We ran DFT-PBEsol on Zn4SSe3 (space group R3m) and found that its lowest optical-branch frequency at the BZ center (negative for an imaginary mode) is 43.39 cm^-1, its mean κ_lat (T = 300 K) is 14.82 W/(m·K), its κ_L perpendicular to c at room temperature is 15.24 W/(m·K) and its mean κ_lat of the monoisotopic crystal at room temperature is 15.45 W/(m·K).
When ordered TaAs0.5P0.5 (space group Pmc2_1) is calculated with PET-OMAD-S (machine-learned potential), the lowest optical-branch frequency at the BZ center (negative for an imaginary mode) is 102.0 cm^-1.
We ran PET-OMat-S (machine-learned potential) on Pd2Tl3 (space group P-3m1) (-0.8% biaxial strain in the (10-10) plane) and found that its lowest optical-branch frequency at the BZ center (negative for an imaginary mode) is 46.46 cm^-1.
We ran GFN1-xTB (tight binding) on NbCo3Si4 (space group R3) and found that its lowest optical-branch frequency at the BZ center (negative for an imaginary mode) is 88.99 cm^-1.
We ran PET-OMAD-S (machine-learned potential) on MgLa2O4 (space group Imma) and found that its lowest optical-branch frequency at the BZ center (negative for an imaginary mode) is -199.0 cm^-1.
We ran DFT-PBEsol on Al2In2PAsSb2 (space group Cm) (-1.5% uniaxial strain along [100], other dimensions held) and found that its lowest optical-branch frequency at the BZ center (negative for an imaginary mode) is 31.91 cm^-1.
When Na2Ag2TiSe4 (space group C222) is calculated with MACE-MPA-0 (machine-learned potential), the lowest optical-branch frequency at the BZ center (negative for an imaginary mode) is -44.75 cm^-1.
When TiVInC (space group P6_3mc) is calculated with PET-OMat-S (machine-learned potential), the lowest optical-branch frequency at the BZ center (negative for an imaginary mode) is 64.79 cm^-1.
When Sc2InAl2N5 (space group I4mm) is calculated with PET-OMAD-S (machine-learned potential), the lowest optical-branch frequency at the BZ center (negative for an imaginary mode) is 64.68 cm^-1.
We ran PET-OMat-S (machine-learned potential) on MgZrIrCo (space group F-43m) and found that its lowest optical-branch frequency at the BZ center (negative for an imaginary mode) is 159.9 cm^-1.
When ScTiP2 (space group R-3m) (at 15 GPa) is calculated with MACE-MPA-0 (machine-learned potential), the lowest optical-branch frequency at the BZ center (negative for an imaginary mode) is 228.4 cm^-1.
We ran DFT-HSE06 on TaIr2Cu (space group I4/mmm) (+1.6% biaxial strain in the (001) plane, other dimensions held) and found that its lowest optical-branch frequency at the BZ center (negative for an imaginary mode) is 121.7 cm^-1.
When Hf2PtS5Se (space group P3m1) (+2% uniaxial strain along [1-100], other dimensions held) is calculated with r²SCAN+D3(BJ), the lowest optical-branch frequency at the BZ center (negative for an imaginary mode) is 19.47 cm^-1.
We ran SevenNet-l3i5 (machine-learned potential) on CdCoCu4O6 (space group Pmm2) (remark: not the ground state) and found that its lowest optical-branch frequency at the BZ center (negative for an imaginary mode) is 65.87 cm^-1.
We ran DFT-PBEsol on PtNi (space group R-3m) (-0.5% biaxial strain in the (11-20) plane) and found that its lowest optical-branch frequency at the BZ center (negative for an imaginary mode) is 136.5 cm^-1.
We ran rVV10 on WZrS2Se2 (space group P3m1) (-0.8% biaxial strain in the (0001) plane) and found that its lowest optical-branch frequency at the BZ center (negative for an imaginary mode) is 19.66 cm^-1.